Computed values

Q: What does DFT (r2SCAN) give for RuPdGa₂ (Pmma)?
A: The calculated band gap Eg is 0.00 eV.